Formula & Symmetry & Case & Method & Remark & Result \\
\hline
(10-11)-oriented ThRu3Si2 surface & P6/mmm, hexagonal & - & DFT-r2SCAN & - & surface energy γ 2.09 J m⁻² \\
rutile SnO2 & P42/mnm & interstitial Cu & DFT-r2SCAN & may include the filling of a band & interstitial copper binding energy -3.04 eV \\
GdRh2Zn & P4/mmm & - & DFT-r2SCAN & - & formation energy from the elements -0.64 eV/atom \\
pavonite (AgBi3S5) & - & (1 1 0) surface & DFT-r2SCAN & - & surface energy γ 0.37 J m⁻² \\
YZrGa3 & Cmmm, orthorhombic & - & DFT-r2SCAN & - & shear elastic modulus 46 GPa; modulus of elasticity in tension 117 GPa \\
ZnReB4C16N16 & P-3m1, trigonal & - & r²SCAN+rVV10 & - & volume 14.5 Å^3/atom \\
post-perovskite CaRhO3 & - & - & DFT-r2SCAN & the magnetic order is undecided & site magnetic moment (max.) 0.49 Bohr magnetons; magnetisation μ0M 0.21 T; absolute value of the spin polarization at EF 100 %; magnetic energy difference ΔE = E_other − EFM (lowest-energy other order) 2 meV per magnetic atom \\
ScRh36Sn23 & R3, rhombohedral & - & DFT-r2SCAN & - & bulk elastic modulus 160 GPa \\
SrHf7O15 & P-1, triclinic & - & DFT-r2SCAN & - & computed minimum vertical gap between the valence and conduction bands 4.77 eV \\
K2InBi2 & C2/m, monoclinic & - & r²SCAN+rVV10 & - & volume 36.3 Å^3/atom \\
(2 1 1)-oriented B2 RuSi surface & - & - & r²SCAN+rVV10 & - & surface energy γ 2.35 J m⁻² \\
RhGa15Bi8P8 & C2, monoclinic & - & r²SCAN+rVV10 & - & density ρ 6.44 g/cm3; E_hull (compound itself excluded from the hull) 147 meV per atom; E_coh 3.30 eV/atom \\